Simulation summary

When intermetallic LiNi2Ga (#139) is calculated with r2SCAN, the net spin moment is 0.00 μB per atom.
We ran r2SCAN on strontium aluminum oxide (Sr3Al2O6) (#15) and found that its shear modulus is 42 GPa and its E is 105 GPa.